First-principles data

[PBEsol] CdBeSSe [Pmn21], ε_biax = +1.6% in the (001) plane: static dielectric constant ε0 = 10